DFT results

Q: What does r²SCAN give for InMn2AlSn2 in P4mm (spins ferromagnetic)?
A: The calculated band gap is 0.00 eV.

Task: estimate the r2SCAN+D3(BJ) result for ordered Ga0.5Al0.5As in P-4m2, #115.
Answer: calculated smallest direct gap 1.696 eV

Q: What does LDA (VWN) give for a sheet of HfSe2?
A: The hole mass (harmonic mean over directions) is 0.160 m_e.

Task: estimate the GGA-PBE result for Co3NiSiGe in Pm, #6 (biaxial ε∥ = +1.5%, (010) plane).
Answer: lattice constant a 5.073 Å, lattice constant b 3.704 Å, lattice constant c 7.289 Å, density 8.153 g/cm³, mean distance to the nearest neighbour 2.347 Å and shortest distance from Si to its first shell of neighbours 2.306 Å